Relaxed structures from a DFT study of the reaction PH2C(CH3)3(g) → PHC(CH3)3* + H* (dissociative adsorption) at neighbouring atoms of two dimers in one row (bare Ge and bare Ge) on clean Ge(001)-2×1

They can include metastable forms and reference structures, such as a clean host or a free molecule. Learned potentials proposed many of the starting structures, and made any amorphous part.

A slab (C4Ge112H43P), relaxed in r2SCAN+rVV10 with the first 64 atoms held:
160
Lattice="16.001 0 0 0 16.001 0 0 0 27.5" pbc="T T F"
H 2 0.829 6
H 6 0.829 6
H 10.001 0.829 6
H 14.001 0.829 6
H 2 3.171 6
H 6 3.171 6
H 10.001 3.171 6
H 14.001 3.171 6
H 2 4.829 6
H 6 4.829 6
H 10.001 4.829 6
H 14.001 4.829 6
H 2 7.171 6
H 6 7.171 6
H 10.001 7.171 6
H 14.001 7.171 6
H 2 8.83 6
H 6 8.83 6
H 10.001 8.83 6
H 14.001 8.83 6
H 2 11.172 6
H 6 11.172 6
H 10.001 11.172 6
H 14.001 11.172 6
H 2 12.83 6
H 6 12.83 6
H 10.001 12.83 6
H 14.001 12.83 6
H 2 15.172 6
H 6 15.172 6
H 10.001 15.172 6
H 14.001 15.172 6
Ge 2 2 7
Ge 6 2 7
Ge 10.001 2 7
Ge 14.001 2 7
Ge 2 6 7
Ge 6 6 7
Ge 10.001 6 7
Ge 14.001 6 7
Ge 2 10.001 7
Ge 6 10.001 7
Ge 10.001 10.001 7
Ge 14.001 10.001 7
Ge 2 14.001 7
Ge 6 14.001 7
Ge 10.001 14.001 7
Ge 14.001 14.001 7
Ge 0 2 8.414
Ge 4 2 8.414
Ge 8.001 2 8.414
Ge 12.001 2 8.414
Ge 0 6 8.414
Ge 4 6 8.414
Ge 8.001 6 8.414
Ge 12.001 6 8.414
Ge 0 10.001 8.414
Ge 4 10.001 8.414
Ge 8.001 10.001 8.414
Ge 12.001 10.001 8.414
Ge 0 14.001 8.414
Ge 4 14.001 8.414
Ge 8.001 14.001 8.414
Ge 12.001 14.001 8.414
Ge 4.065 -0.001 9.822
Ge 7.989 0 9.822
Ge 12.066 -0.001 9.82
Ge 15.988 0 9.825
Ge 4.013 4 9.825
Ge 7.944 4.001 9.827
Ge 12.013 3.998 9.823
Ge 15.933 4.002 9.827
Ge 4.064 7.999 9.823
Ge 7.989 8 9.823
Ge 12.058 7.999 9.823
Ge 15.982 8 9.826
Ge 4.014 12.001 9.824
Ge 7.945 12.001 9.825
Ge 12.019 12.005 9.818
Ge 15.934 12 9.825
Ge 2.034 0.001 11.143
Ge 10.035 -0.001 11.139
Ge 1.965 4.002 11.146
Ge 2.031 8 11.142
Ge 10.03 7.996 11.147
Ge 1.966 12.001 11.142
Ge 9.983 12.003 11.141
Ge 9.977 4.006 11.152
Ge 6.032 -0.001 11.326
Ge 14.031 -0.001 11.329
Ge 5.971 4.002 11.328
Ge 13.963 4.006 11.335
Ge 6.029 7.998 11.328
Ge 14.023 8.001 11.33
Ge 5.972 12 11.326
Ge 13.965 11.998 11.333
Ge 1.999 2.001 12.535
Ge 10.009 1.994 12.525
Ge 1.991 6.004 12.537
Ge 9.978 5.997 12.538
Ge 1.991 10 12.531
Ge 10.001 10.008 12.512
Ge 1.997 14.001 12.532
Ge 10.003 14.005 12.529
Ge 5.999 2 12.784
Ge 13.996 1.999 12.787
Ge 6 5.999 12.795
Ge 13.969 6.008 12.801
Ge 6.005 10 12.784
Ge 13.971 9.997 12.797
Ge 6 14 12.787
Ge 13.992 14.001 12.792
Ge 3.915 1.878 14.126
Ge 11.914 1.862 14.128
Ge 0.081 2.126 14.125
Ge 8.091 2.109 14.109
Ge 0.069 5.867 14.125
Ge 8.099 5.874 14.106
Ge 3.911 6.135 14.13
Ge 11.878 6.158 14.147
Ge 11.88 9.849 14.141
Ge 3.913 9.884 14.117
Ge 0.07 10.134 14.119
Ge 8.122 10.11 14.061
Ge 0.082 13.872 14.125
Ge 8.086 13.865 14.123
Ge 3.914 14.137 14.125
Ge 11.906 14.131 14.134
Ge 0.983 -0.001 14.913
Ge 3.012 4.006 14.917
Ge 11.017 4 14.881
Ge 0.955 8.001 14.911
Ge 3.011 12.01 14.91
Ge 10.999 11.996 14.894
Ge 8.988 15.99 14.919
Ge 8.826 7.994 15.149
Ge 3.375 0.006 15.737
Ge 11.381 -0.001 15.748
Ge 0.619 3.999 15.736
Ge 8.646 3.981 15.688
Ge 3.347 8.017 15.718
Ge 0.62 12 15.734
Ge 8.616 11.976 15.694
Ge 11.34 8.007 15.81
H 6.214 8.818 16.706
H 6.688 5.569 17.033
P 7.503 8.379 17.087
H 5.277 6.498 17.583
H 7.985 9.53 17.746
C 6.242 6.084 17.886
H 8.992 6.033 18.086
C 7.166 7.168 18.445
H 6.064 5.336 18.664
C 8.503 6.579 18.895
H 9.187 7.351 19.256
H 5.545 8.381 19.26
C 6.476 7.915 19.589
H 8.325 5.876 19.713
H 7.12 8.683 20.019
H 6.23 7.199 20.378

A slab (C4Ge112H43P), relaxed in r2SCAN+rVV10 with the first 64 atoms held:
160
Lattice="16.001 0 0 0 16.001 0 0 0 27.5" pbc="T T F"
H 2 0.829 6
H 6 0.829 6
H 10.001 0.829 6
H 14.001 0.829 6
H 2 3.171 6
H 6 3.171 6
H 10.001 3.171 6
H 14.001 3.171 6
H 2 4.829 6
H 6 4.829 6
H 10.001 4.829 6
H 14.001 4.829 6
H 2 7.171 6
H 6 7.171 6
H 10.001 7.171 6
H 14.001 7.171 6
H 2 8.83 6
H 6 8.83 6
H 10.001 8.83 6
H 14.001 8.83 6
H 2 11.172 6
H 6 11.172 6
H 10.001 11.172 6
H 14.001 11.172 6
H 2 12.83 6
H 6 12.83 6
H 10.001 12.83 6
H 14.001 12.83 6
H 2 15.172 6
H 6 15.172 6
H 10.001 15.172 6
H 14.001 15.172 6
Ge 2 2 7
Ge 6 2 7
Ge 10.001 2 7
Ge 14.001 2 7
Ge 2 6 7
Ge 6 6 7
Ge 10.001 6 7
Ge 14.001 6 7
Ge 2 10.001 7
Ge 6 10.001 7
Ge 10.001 10.001 7
Ge 14.001 10.001 7
Ge 2 14.001 7
Ge 6 14.001 7
Ge 10.001 14.001 7
Ge 14.001 14.001 7
Ge 0 2 8.414
Ge 4 2 8.414
Ge 8.001 2 8.414
Ge 12.001 2 8.414
Ge 0 6 8.414
Ge 4 6 8.414
Ge 8.001 6 8.414
Ge 12.001 6 8.414
Ge 0 10.001 8.414
Ge 4 10.001 8.414
Ge 8.001 10.001 8.414
Ge 12.001 10.001 8.414
Ge 0 14.001 8.414
Ge 4 14.001 8.414
Ge 8.001 14.001 8.414
Ge 12.001 14.001 8.414
Ge 4.066 0 9.825
Ge 7.989 0 9.825
Ge 12.061 0 9.824
Ge 15.988 0 9.825
Ge 4.019 4.001 9.828
Ge 7.941 4 9.826
Ge 12.012 3.996 9.817
Ge 15.939 3.999 9.819
Ge 4.066 8 9.828
Ge 7.988 8.001 9.826
Ge 12.053 8 9.825
Ge 15.986 8.001 9.823
Ge 4.02 12 9.827
Ge 7.942 12.001 9.826
Ge 12.015 12.005 9.816
Ge 15.939 12.003 9.82
Ge 2.033 0 11.145
Ge 1.968 3.999 11.139
Ge 9.976 3.999 11.142
Ge 2.031 8.002 11.143
Ge 1.969 12.003 11.139
Ge 9.978 11.999 11.14
Ge 10.031 -0.001 11.15
Ge 10.025 8 11.157
Ge 6.033 0 11.333
Ge 14.029 0 11.328
Ge 5.976 4.008 11.34
Ge 13.968 3.993 11.316
Ge 6.034 8.001 11.338
Ge 14.024 8.001 11.32
Ge 5.977 11.994 11.34
Ge 13.968 12.009 11.316
Ge 1.999 2.002 12.532
Ge 9.999 2.001 12.536
Ge 1.988 5.998 12.528
Ge 9.978 5.986 12.528
Ge 1.989 10.005 12.53
Ge 9.98 10.014 12.527
Ge 2.001 14 12.533
Ge 10.001 13.996 12.531
Ge 6.002 2.003 12.795
Ge 13.995 2 12.785
Ge 6.01 6.007 12.814
Ge 13.98 5.991 12.766
Ge 6.01 9.996 12.812
Ge 13.98 10.011 12.765
Ge 6.004 13.999 12.796
Ge 13.996 14.002 12.787
Ge 3.912 1.874 14.129
Ge 11.911 1.874 14.13
Ge 0.082 2.125 14.122
Ge 8.088 2.132 14.138
Ge 0.057 5.852 14.106
Ge 8.12 5.879 14.129
Ge 3.899 6.129 14.125
Ge 11.901 6.131 14.101
Ge 3.901 9.875 14.125
Ge 11.902 9.873 14.101
Ge 0.058 10.144 14.106
Ge 8.122 10.125 14.126
Ge 0.083 13.87 14.124
Ge 8.093 13.872 14.132
Ge 3.913 14.13 14.13
Ge 11.91 14.132 14.127
Ge 8.996 0.003 14.918
Ge 3.005 4.001 14.916
Ge 11.013 4.006 14.906
Ge 0.918 7.998 14.863
Ge 3.005 12.003 14.916
Ge 11.016 12 14.904
Ge 0.983 15.998 14.912
Ge 8.911 8.002 15.13
Ge 3.373 0.001 15.739
Ge 11.384 0.002 15.739
Ge 0.61 3.998 15.734
Ge 8.632 4.006 15.737
Ge 3.277 8.001 15.699
Ge 11.431 8.002 15.715
Ge 0.611 11.997 15.734
Ge 8.635 12 15.733
H 5.961 9.294 16.633
H 5.973 6.7 16.732
P 8.452 8.03 17.455
C 6.067 9.311 17.721
C 6.062 6.777 17.819
H 9.13 9.122 18.032
H 6.601 10.223 17.997
H 9.113 6.95 18.074
H 5.062 9.355 18.148
H 6.584 5.888 18.183
H 5.05 6.779 18.232
C 6.781 8.061 18.238
C 6.944 8.12 19.757
H 7.48 7.251 20.142
H 7.471 9.023 20.071
H 5.952 8.133 20.219

A slab (C4Ge112H43P), relaxed in r2SCAN+rVV10 with the first 64 atoms held:
160
Lattice="16.001 0 0 0 16.001 0 0 0 27.5" pbc="T T F"
H 2 0.829 6
H 6 0.829 6
H 10.001 0.829 6
H 14.001 0.829 6
H 2 3.171 6
H 6 3.171 6
H 10.001 3.171 6
H 14.001 3.171 6
H 2 4.829 6
H 6 4.829 6
H 10.001 4.829 6
H 14.001 4.829 6
H 2 7.171 6
H 6 7.171 6
H 10.001 7.171 6
H 14.001 7.171 6
H 2 8.83 6
H 6 8.83 6
H 10.001 8.83 6
H 14.001 8.83 6
H 2 11.172 6
H 6 11.172 6
H 10.001 11.172 6
H 14.001 11.172 6
H 2 12.83 6
H 6 12.83 6
H 10.001 12.83 6
H 14.001 12.83 6
H 2 15.172 6
H 6 15.172 6
H 10.001 15.172 6
H 14.001 15.172 6
Ge 2 2 7
Ge 6 2 7
Ge 10.001 2 7
Ge 14.001 2 7
Ge 2 6 7
Ge 6 6 7
Ge 10.001 6 7
Ge 14.001 6 7
Ge 2 10.001 7
Ge 6 10.001 7
Ge 10.001 10.001 7
Ge 14.001 10.001 7
Ge 2 14.001 7
Ge 6 14.001 7
Ge 10.001 14.001 7
Ge 14.001 14.001 7
Ge 0 2 8.414
Ge 4 2 8.414
Ge 8.001 2 8.414
Ge 12.001 2 8.414
Ge 0 6 8.414
Ge 4 6 8.414
Ge 8.001 6 8.414
Ge 12.001 6 8.414
Ge 0 10.001 8.414
Ge 4 10.001 8.414
Ge 8.001 10.001 8.414
Ge 12.001 10.001 8.414
Ge 0 14.001 8.414
Ge 4 14.001 8.414
Ge 8.001 14.001 8.414
Ge 12.001 14.001 8.414
Ge 4.064 0 9.824
Ge 7.989 0 9.825
Ge 12.06 0 9.825
Ge 15.983 0 9.826
Ge 4.015 4 9.825
Ge 7.943 4 9.825
Ge 12.017 3.996 9.819
Ge 15.935 4.001 9.825
Ge 4.064 8 9.823
Ge 7.988 8.001 9.823
Ge 12.059 8 9.822
Ge 15.983 8.001 9.826
Ge 4.015 12.001 9.825
Ge 7.943 12.001 9.825
Ge 12.019 12.004 9.819
Ge 15.935 12 9.825
Ge 2.031 0 11.142
Ge 1.966 4 11.143
Ge 9.981 3.998 11.141
Ge 2.031 8.001 11.141
Ge 10.031 8.001 11.143
Ge 1.967 12 11.144
Ge 9.981 12.002 11.139
Ge 10.03 0 11.151
Ge 6.031 0 11.329
Ge 14.025 0 11.334
Ge 5.973 4.002 11.328
Ge 13.966 4.003 11.332
Ge 6.029 8.001 11.326
Ge 14.024 8.001 11.329
Ge 5.972 12 11.328
Ge 13.967 11.999 11.333
Ge 1.996 2 12.533
Ge 9.997 2.002 12.537
Ge 1.993 6.002 12.53
Ge 9.991 5.992 12.514
Ge 1.994 9.999 12.535
Ge 9.99 10.011 12.514
Ge 1.995 14.001 12.531
Ge 9.997 13.999 12.534
Ge 5.999 2.002 12.788
Ge 13.989 2.002 12.793
Ge 6.006 6.001 12.79
Ge 13.977 6.004 12.795
Ge 6.005 10 12.787
Ge 13.977 9.998 12.795
Ge 5.999 14 12.789
Ge 13.989 14 12.795
Ge 3.912 1.872 14.126
Ge 11.902 1.876 14.14
Ge 0.079 2.127 14.125
Ge 8.08 2.131 14.132
Ge 0.075 5.869 14.122
Ge 8.12 5.887 14.079
Ge 3.912 6.128 14.12
Ge 11.882 6.145 14.129
Ge 3.915 9.876 14.123
Ge 11.882 9.858 14.128
Ge 0.074 10.129 14.124
Ge 8.117 10.118 14.077
Ge 0.08 13.871 14.126
Ge 8.082 13.867 14.13
Ge 3.91 14.132 14.125
Ge 11.9 14.128 14.138
Ge 0.981 -0.001 14.913
Ge 8.98 -0.001 14.921
Ge 3.009 4 14.91
Ge 10.994 4.009 14.906
Ge 0.972 7.999 14.917
Ge 3.009 12.003 14.911
Ge 10.992 11.993 14.907
Ge 8.841 8.004 15.138
Ge 3.372 0.001 15.737
Ge 11.369 0 15.745
Ge 0.619 4 15.734
Ge 8.609 4.025 15.712
Ge 3.367 8 15.727
Ge 0.619 11.999 15.736
Ge 8.606 11.976 15.713
Ge 11.363 8.003 15.773
P 7.534 8.003 17.131
H 6.634 6.917 17.159
H 6.635 9.09 17.161
H 9.955 6.724 18.191
H 9.961 9.268 18.19
H 8.561 5.829 18.821
C 8.299 8.001 18.814
H 8.571 10.171 18.82
C 9.156 6.738 18.935
C 9.162 9.259 18.935
H 6.546 7.119 19.771
H 6.551 8.892 19.773
H 9.618 6.72 19.926
C 7.18 8.003 19.857
H 9.625 9.275 19.925
H 7.626 8.001 20.855

A slab (C4Ge112H45P), relaxed in r2SCAN+rVV10 with the first 64 atoms held:
162
Lattice="16.001 0 0 0 16.001 0 0 0 27.5" pbc="T T F"
H 2 0.829 6
H 6 0.829 6
H 10.001 0.829 6
H 14.001 0.829 6
H 2 3.171 6
H 6 3.171 6
H 10.001 3.171 6
H 14.001 3.171 6
H 2 4.829 6
H 6 4.829 6
H 10.001 4.829 6
H 14.001 4.829 6
H 2 7.171 6
H 6 7.171 6
H 10.001 7.171 6
H 14.001 7.171 6
H 2 8.83 6
H 6 8.83 6
H 10.001 8.83 6
H 14.001 8.83 6
H 2 11.172 6
H 6 11.172 6
H 10.001 11.172 6
H 14.001 11.172 6
H 2 12.83 6
H 6 12.83 6
H 10.001 12.83 6
H 14.001 12.83 6
H 2 15.172 6
H 6 15.172 6
H 10.001 15.172 6
H 14.001 15.172 6
Ge 2 2 7
Ge 6 2 7
Ge 10.001 2 7
Ge 14.001 2 7
Ge 2 6 7
Ge 6 6 7
Ge 10.001 6 7
Ge 14.001 6 7
Ge 2 10.001 7
Ge 6 10.001 7
Ge 10.001 10.001 7
Ge 14.001 10.001 7
Ge 2 14.001 7
Ge 6 14.001 7
Ge 10.001 14.001 7
Ge 14.001 14.001 7
Ge 0 2 8.414
Ge 4 2 8.414
Ge 8.001 2 8.414
Ge 12.001 2 8.414
Ge 0 6 8.414
Ge 4 6 8.414
Ge 8.001 6 8.414
Ge 12.001 6 8.414
Ge 0 10.001 8.414
Ge 4 10.001 8.414
Ge 8.001 10.001 8.414
Ge 12.001 10.001 8.414
Ge 0 14.001 8.414
Ge 4 14.001 8.414
Ge 8.001 14.001 8.414
Ge 12.001 14.001 8.414
Ge 4.06 0.001 9.822
Ge 7.987 0.004 9.822
Ge 12.058 0.001 9.825
Ge 15.983 0 9.828
Ge 4.022 4.001 9.829
Ge 7.94 4 9.827
Ge 12.007 3.996 9.82
Ge 15.943 3.997 9.816
Ge 4.063 7.999 9.827
Ge 7.98 7.998 9.822
Ge 12.043 8 9.824
Ge 15.986 8.001 9.826
Ge 4.02 12 9.828
Ge 7.951 12.001 9.823
Ge 12.018 12.004 9.816
Ge 15.943 12.004 9.819
Ge 2.031 0 11.146
Ge 10.025 -0.001 11.148
Ge 1.97 3.999 11.139
Ge 2.03 8.001 11.148
Ge 1.971 12.002 11.142
Ge 9.984 11.998 11.141
Ge 9.97 4.004 11.15
Ge 10.013 8.003 11.15
Ge 6.029 0.006 11.324
Ge 5.979 4.012 11.346
Ge 13.972 3.985 11.307
Ge 6.029 7.992 11.338
Ge 14.016 8.007 11.317
Ge 5.986 11.989 11.331
Ge 13.975 12.017 11.315
Ge 14.023 15.993 11.335
Ge 2 2.002 12.533
Ge 10.003 2.001 12.543
Ge 1.993 5.995 12.531
Ge 9.954 5.998 12.526
Ge 1.995 10.005 12.536
Ge 9.999 10.004 12.509
Ge 2.003 14 12.535
Ge 10.038 14.003 12.512
Ge 14.011 5.986 12.747
Ge 5.999 2.001 12.796
Ge 14.004 1.999 12.786
Ge 6.022 6.004 12.829
Ge 6.006 9.992 12.803
Ge 13.999 10.016 12.761
Ge 5.989 14.001 12.775
Ge 13.984 14 12.805
Ge 11.916 6.016 14.048
Ge 11.894 10.019 14.047
Ge 3.911 1.873 14.132
Ge 11.924 1.857 14.139
Ge 0.087 2.125 14.127
Ge 8.084 2.147 14.146
Ge 0.068 5.852 14.114
Ge 3.904 6.129 14.128
Ge 3.907 9.868 14.135
Ge 8.132 9.993 14.088
Ge 0.066 10.147 14.114
Ge 0.083 13.867 14.124
Ge 8.102 13.974 14.066
Ge 3.914 14.128 14.134
Ge 11.878 14.091 14.121
Ge 8.129 5.915 14.163
Ge 9.045 0.05 14.934
Ge 3.008 4.002 14.919
Ge 10.971 3.953 14.937
Ge 0.926 8 14.868
Ge 3.015 11.998 14.925
Ge 0.985 15.995 14.912
Ge 11.257 8.014 15.29
Ge 8.799 11.995 15.34
Ge 11.292 12.027 15.315
Ge 8.763 7.987 15.37
Ge 3.375 0.001 15.744
Ge 0.611 3.996 15.743
Ge 3.286 7.995 15.712
Ge 0.618 12.001 15.743
Ge 11.427 15.976 15.736
Ge 8.596 4.016 15.755
H 6.172 6.846 16.489
H 6.08 9.426 16.614
H 11.827 7.989 16.719
H 8.239 12.034 16.771
H 11.797 11.984 16.767
C 6.196 6.816 17.582
P 8.624 8.307 17.673
C 6.072 9.331 17.705
H 6.752 5.925 17.882
H 5.163 6.713 17.93
H 9.077 6.989 17.968
H 5.027 9.279 18.023
H 6.516 10.236 18.126
C 6.822 8.079 18.164
C 6.806 8.003 19.694
H 5.772 7.924 20.044
H 7.35 7.127 20.054
H 7.251 8.892 20.146

A slab (C4Ge112H43P), relaxed in r2SCAN+rVV10 with the first 64 atoms held:
160
Lattice="16.001 0 0 0 16.001 0 0 0 27.5" pbc="T T F"
H 2 0.829 6
H 6 0.829 6
H 10.001 0.829 6
H 14.001 0.829 6
H 2 3.171 6
H 6 3.171 6
H 10.001 3.171 6
H 14.001 3.171 6
H 2 4.829 6
H 6 4.829 6
H 10.001 4.829 6
H 14.001 4.829 6
H 2 7.171 6
H 6 7.171 6
H 10.001 7.171 6
H 14.001 7.171 6
H 2 8.83 6
H 6 8.83 6
H 10.001 8.83 6
H 14.001 8.83 6
H 2 11.172 6
H 6 11.172 6
H 10.001 11.172 6
H 14.001 11.172 6
H 2 12.83 6
H 6 12.83 6
H 10.001 12.83 6
H 14.001 12.83 6
H 2 15.172 6
H 6 15.172 6
H 10.001 15.172 6
H 14.001 15.172 6
Ge 2 2 7
Ge 6 2 7
Ge 10.001 2 7
Ge 14.001 2 7
Ge 2 6 7
Ge 6 6 7
Ge 10.001 6 7
Ge 14.001 6 7
Ge 2 10.001 7
Ge 6 10.001 7
Ge 10.001 10.001 7
Ge 14.001 10.001 7
Ge 2 14.001 7
Ge 6 14.001 7
Ge 10.001 14.001 7
Ge 14.001 14.001 7
Ge 0 2 8.414
Ge 4 2 8.414
Ge 8.001 2 8.414
Ge 12.001 2 8.414
Ge 0 6 8.414
Ge 4 6 8.414
Ge 8.001 6 8.414
Ge 12.001 6 8.414
Ge 0 10.001 8.414
Ge 4 10.001 8.414
Ge 8.001 10.001 8.414
Ge 12.001 10.001 8.414
Ge 0 14.001 8.414
Ge 4 14.001 8.414
Ge 8.001 14.001 8.414
Ge 12.001 14.001 8.414
Ge 4.059 0.002 9.821
Ge 7.985 0.002 9.822
Ge 12.057 0 9.826
Ge 15.984 0 9.827
Ge 4.021 4 9.828
Ge 7.939 4.001 9.826
Ge 12.009 3.997 9.819
Ge 15.945 3.997 9.815
Ge 4.064 7.999 9.826
Ge 7.983 8 9.826
Ge 12.044 8.001 9.827
Ge 15.987 8.001 9.824
Ge 4.02 12 9.827
Ge 7.952 11.999 9.828
Ge 12.017 12.003 9.82
Ge 15.943 12.004 9.818
Ge 2.031 0 11.145
Ge 10.024 -0.001 11.149
Ge 1.971 3.999 11.14
Ge 9.971 4.004 11.147
Ge 2.031 8.001 11.146
Ge 1.971 12.002 11.141
Ge 10.017 7.997 11.163
Ge 9.986 11.993 11.154
Ge 6.026 0.009 11.322
Ge 5.976 4.01 11.342
Ge 13.975 3.985 11.303
Ge 6.028 7.991 11.338
Ge 14.019 8.004 11.316
Ge 5.982 11.992 11.332
Ge 13.976 12.019 11.315
Ge 14.024 15.998 11.332
Ge 2.001 2.002 12.534
Ge 10 2.002 12.536
Ge 1.996 5.996 12.531
Ge 9.948 5.995 12.538
Ge 1.996 10.004 12.533
Ge 9.973 9.997 12.538
Ge 2 14 12.533
Ge 10.026 13.997 12.521
Ge 14.018 5.984 12.744
Ge 6.001 2.002 12.794
Ge 14.003 2.002 12.785
Ge 6.018 6.001 12.824
Ge 5.995 9.994 12.8
Ge 14.008 10.015 12.758
Ge 5.984 14.006 12.772
Ge 13.987 14.005 12.801
Ge 3.913 1.874 14.131
Ge 11.918 1.87 14.127
Ge 0.086 2.128 14.126
Ge 8.087 2.15 14.139
Ge 0.072 5.853 14.113
Ge 11.932 6.025 14.054
Ge 3.906 6.131 14.128
Ge 3.902 9.87 14.134
Ge 8.098 9.99 14.11
Ge 11.917 10.026 14.06
Ge 0.07 10.148 14.113
Ge 0.082 13.872 14.122
Ge 8.086 13.976 14.076
Ge 3.911 14.132 14.132
Ge 11.888 14.108 14.121
Ge 8.113 5.907 14.162
Ge 9.044 0.049 14.928
Ge 3.011 4.003 14.919
Ge 10.979 3.968 14.932
Ge 0.931 8.001 14.868
Ge 3.012 12.002 14.919
Ge 0.984 15.999 14.913
Ge 11.269 8.018 15.307
Ge 8.792 11.995 15.342
Ge 11.305 12.037 15.327
Ge 8.749 7.976 15.358
Ge 3.374 0.004 15.743
Ge 0.614 3.998 15.742
Ge 3.293 7.997 15.715
Ge 0.615 12.004 15.74
Ge 11.426 15.993 15.727
Ge 8.6 4.014 15.756
H 6.168 6.823 16.515
H 6.08 9.397 16.658
H 8.227 12.041 16.772
C 6.201 6.789 17.608
P 8.644 8.26 17.667
C 6.1 9.303 17.749
H 6.748 5.89 17.9
H 9.085 6.93 17.928
H 5.17 6.698 17.965
H 5.063 9.261 18.094
C 6.848 8.043 18.187
H 6.564 10.203 18.158
C 6.859 7.956 19.717
H 7.403 7.075 20.062
H 5.831 7.883 20.086
H 7.318 8.839 20.165
